{"compound": "mixed-valence perovskite CsAuI3", "method": "r2SCAN+rVV10", "magnetization M [μB/atom]": 0.0}
{"compound": "Ti3V2Ge3 (0001) surface", "space_group": "No. 193", "method": "DFT (r2SCAN)", "γ_surf [J/m^2]": 1.9}
{"compound": "Mg2BiN", "space_group": "R-3m", "method": "r2SCAN+rVV10", "formation energy from the elements [eV atom⁻¹]": -0.7}
{"compound": "Ba8Au5", "space_group": "C2/m", "method": "DFT (r2SCAN)", "bulk modulus B_0 [GPa]": 17}
{"compound": "Hf4NbN5", "space_group": "No. 87", "method": "DFT (r2SCAN)", "volume per atom [Å³ per atom]": 11}
{"compound": "6H-Ba3CeRu2O9", "method": "DFT (r2SCAN)", "remark": "the magnetic order is undecided", "maximum local magnetic moment [μB]": 0.78, "magnetic polarization J [T]": 0.00}
{"compound": "ordered Ta0.5Nb0.5C", "space_group": "No. 166", "method": "DFT (r2SCAN)", "elastic shear modulus [GPa]": 224, "elastic modulus [GPa]": 546}
{"compound": "SnNb(PO4)3", "space_group": "No. 161", "method": "r2SCANh", "theoretical bandgap energy [eV]": 4.5}